Simulation summary

At the LDA level, ZnIn₃PTe₂Se₂ [P1, no. 1] (remark: doubtful: it includes the strain energy of another functional's geometry) shows a mixing energy relative to ZnIn₃PTe₄ and ZnIn₃PSe₄ in the P1 structure of 6.296 meV per atom.
At the GGA-PBEsol level, Sc₃AgGa₅ [P6̄2m, no. 189] shows a ΔEf of -0.6 eV atom⁻¹.
According to HSE, Ga3Al2N4P [R3m] (-0.5% biaxial strain in the (10-10) plane) has a theoretical electronic band gap of 0.0 eV.
According to HISS, Mo₂GeSi₃ [Amm2, no. 38] has an average DOS within approximately ±0.2 eV of the Fermi level of 0.048 states/eV per atom.